Formula  Space group  Case  observed  Theory  Remark  Result
VO2  Pca21  -  VO2 (P21/c): density 4.65 g/cm³ (specific gravity)  HSE06  -  calculated direct gap Eg^dir 2.26 eV; density 4.74 g/cc; energy above the convex hull of competing phases 26 meV per atom
hexagonal Mg19SiN10Te2  P6_3/mmc, #194  -  -  r2SCAN  -  magnetic moment 0.00 Bohr magnetons per atom
hexagonal MoRu3  P-6m2, #187  (0001)-oriented surface  -  r2SCAN  -  surface energy γ 2.44 J/m^2
monoclinic YCr2ZrO6  P2_1, #4  -  -  HSE06  -  calculated E_gap 1.23 eV
Co2Hf2NbN5  Cm  -  -  r2SCAN  -  formation energy per atom -1.09 eV atom⁻¹
Bi4Fe2O9  C2  -  -  r2SCAN+rVV10  -  B0 57 GPa
monoclinic Na10Ni7Al12O36  C2, #5  -  -  r2SCAN  the magnetic order is undecided  largest atom-resolved magnetic moment 1.67 μ_B; μ0M 0.03 T; energy gain of the FM state over the most stable alternative spin configuration 0.0 meV per magnetic atom
CaCoCrWSe6  P1  -  -  r2SCAN  the magnetic order is undecided  magnetic moment 0.10 Bohr magnetons per atom
La2NbO5  P21/c  -  -  r2SCAN  -  formation energy per atom -3.41 eV atom⁻¹
LiCrO3  R3c  (11-20) surface  -  r2SCAN  -  surface energy γ 0.34 J/m^2
orthorhombic MnGaB  Cmmm, #65  -  -  r2SCAN  -  density 6.43 g/cc; energy above the convex hull of competing phases 86 meV per atom; total DOS at the Fermi energy 0.27 per eV per atom
monoclinic CuNbO3  C2/m, #12  -  -  r2SCAN+rVV10  -  magnetic moment 0.00 Bohr magnetons per atom
monoclinic BNO4  P2_1, #4  (102)-oriented surface  -  r2SCAN+rVV10  -  surface energy γ 0.14 J/m^2
orthorhombic HfCrP  Pnma, #62  -  -  r2SCAN  -  formation energy per atom -0.95 eV atom⁻¹
orthorhombic Al2MoBO6  Pnma, #62  -  -  r2SCAN+U  -  volume 9.2 Å³ per atom
monoclinic AsS2  P2_1, #4  -  -  r2SCAN+rVV10  -  volume 22.7 Å³ per atom
tetragonal CuZnSiPSe2  I-42d, #122  -  -  r2SCAN+rVV10  -  magnetic moment 0.00 Bohr magnetons per atom
tetragonal BaY2TiO6  P4_2/n, #86  -  -  r2SCAN  -  magnetic moment 0.00 Bohr magnetons per atom
tetragonal BeCN2  I-4m2, #119  -  -  AFQMC on cohesion (against r2SCAN)  -  ΔE_coh (AFQMC − DFT) -0.11 eV atom⁻¹
rhombohedral AlGeSe  R-3m, #166  -  -  HSE06  -  calculated direct gap Eg^dir 1.41 eV; calculated Eg (with SOC) 1.20 eV
trigonal BaGaGe  P3m1, #156  -  -  r2SCAN  -  magnetic moment 0.00 Bohr magnetons per atom
PtO(SeO4)  I-4  -  -  r2SCAN+rVV10  -  formation energy per atom -0.53 eV atom⁻¹
orthorhombic Lu3Fe2Si2As  Cmcm, #63  -  -  r2SCAN  -  B0 95 GPa
Fe4CoB3  I4/mcm  (001) surface  -  PBEsol  -  surface energy γ 3.17 J/m^2